Computed values

1. P on the Al site at the coincidence interface between Al3Sc(111) and N-terminated TaN(0001) in the WC structure, one solute atom per 0.87 nm², matched at 1:4 surface cells, rotated by 0°, TaN strained by -1.6% and -1.6%: PBEsol (remark: not checked against measurements; an idealized interface, with no sites tried inside the TaN) energy of the solute at its most stable segregation site minus that on a substitutional site in bulk Al3Sc -0.19 eV
2. Sc substituting for Al at the coincidence interface of Al3Sc(111) with N-terminated wurtzite AlN(000-1), one antisite atom per 1.16 nm², matched at 4:13 surface cells, rotated by 13.9°, AlN strained by 3.2% and 3.2%: RPBE (remark: not checked against measurements; an idealized interface, with no sites tried inside the AlN) energy of the solute at its most stable segregation site minus that on a substitutional site in bulk Al3Sc -1.37 eV